First-principles data

According to ωB97X-D3(BJ), gaseous BMe2(hfac) (name: (hexafluoroacetylacetonato)dimethylborane) has a Hirshfeld charge on the B atom of 0.15 e, a Hirshfeld charge on each methyl ligand of -0.11 e and a Hirshfeld charge on the hexafluoroacetylacetonato ligand of 0.05 e.